With r2SCAN+rVV10, we obtain for Mn4RuCo3 [Pmmm] an average DOS within approximately ±0.4 eV of the Fermi level of 0.792 states/eV per atom, a spin polarization ratio near the Fermi energy of 64.32 % and a maximum site-projected spin moment of 3.124 μB.
Calculations on a (11-20)-oriented surface of BaCaZn2Sn2 [P-3m1] (d_slab = 4.7 Å) with optPBE-vdW yield an average DOS within approximately ±0.2 eV of the Fermi level of 0.367 states/eV per atom.
With LDA, we obtain for a (11-20)-oriented surface of Pb4CdS3Se2 [R3m] (d_slab = 6.2 Å) (remark: doubtful: it includes the strain energy of another functional's geometry) a surface energy σ of 0.57 J m⁻².
Calculations on the (110) surface of Ti4CuGa5 [P4/m] (13.1 Å film) with optB88-vdW yield an average DOS within approximately ±0.2 eV of the Fermi level of 0.771 states/eV per atom.